Q: What does rev-vdW-DF2 give for a two-dimensional (2D) nanosheet of ordered Sn₀.₇₅Ge₀.₂₅O [I4mm] (1L)?
A: The ionization potential is 5.58 eV.

Task: estimate the DFT-PBEsol result for the point defect In_Mo in a sheet of ordered W₀.₅Mo₀.₅S₂ (in-plane strain εxx = εyy = +1%, 16.7% In).
Answer: ionization potential 5.43 eV

Q: What does DFT-PBE give for the (110) face of Cs₂TlFeF₆ [Fm-3m] (9.9 Å thick)?
A: The ionization potential is 5.22 eV.

Task: estimate the DFT-PBE result for the (100) face of BaLi₂GeS₄ [I-42m] (16.7 Å thick).
Answer: ionization potential 6.12 eV

Q: What does DFT (LDA) give for the (010) face of ordered In₀.₂₅Ga₀.₇₅As₀.₂₅P₀.₂₅Sb₀.₅ [Cm] (6.3 Å thick)?
A: The ionization potential is 4.98 eV.

Q: What does rev-vdW-DF2 give for a sheet of BiSbSe3 [R3m] (2 layers) (remark: doubtful)?
A: The ionization potential is 5.60 eV.

Q: What does HSE06@PBE give for a two-dimensional (2D) nanosheet of PbSnO₂ [P2₁/m] (1L)?
A: The ionization potential is 5.33 eV.

Task: estimate the LDA+SOC result for a sheet of PtSTe (remark: doubtful).
Answer: ionization potential 4.86 eV